- BaZrO3 in its perovskite form, pseudomorphic (001) layer, equibiaxial strain 0%, crystal symmetry C2/m, pseudocubic axis convention a ≤ b: DFT (PBEsol) (remark: not checked against measurements; its symmetry isn't settled) lattice constant a 4.178 Å, lattice constant b 4.178 Å, lattice constant c 4.186 Å, volume per formula unit 73.06 Å³, mean bond angle at the anions that join octahedra 172.2 degrees, largest deviation of a cell angle from 90° 0.1 degrees
- Gd-substituted polar orthorhombic Hf0.5Zr0.5O2 with Gd on 6.25% of cation sites and 1.56% of the O sites vacant to compensate it, (111) film, -3% biaxial strain, one Hf15Zr15Gd2O63 SQS: DFT-LDA (remark: not checked against measurements) lattice constant a 5.138 Å, lattice constant b 4.972 Å, lattice constant c 5.020 Å